Calculated properties

SrPbSn2O6 (Amm2), -1.5% uniaxial strain along [010]
functional: GGA-PBE
remark: doubtful
m_h* (harmonic average over directions): 1.078 m_0